We ran r²SCAN+rVV10 on the reaction GaCl3(g) → GaCl2* + Cl* (dissociative adsorption; GaCl2 goes to the Al atom and Cl to the N atom) at two bonded surface atoms (bare Al and bare N) on bare AlN (112̄0) surface (calculated in a cell of 1.07 square nanometers) and found that its zero-point correction to the barrier height measured from the adsorbed reactants is -0.07 eV, its vibrational zero-point contribution to the saddle-point energy relative to the reactants at infinite separation is -0.03 eV and its ΔZPE of adsorption prior to reaction is 0.04 eV. We ran r²SCAN+rVV10 on the reaction O-H* + TiCl4 → O-TiCl3* + HCl (first ligand exchange) on hydroxylated hexagonal La2O3(0001), with 10.0 OH per nm² (1.20 nm² cell) (remark: other bonds change too; the saddle covers only part of the step) and found that its ΔZPE‡ (transition state minus adsorbed state) is 0.02 eV.